DFT results

With HSE12, we obtain for MnNiAl2 in P4/mmm (remark: doubtful) a lowest optical phonon at the zone centre (negative if imaginary) of 147.7 cm⁻¹.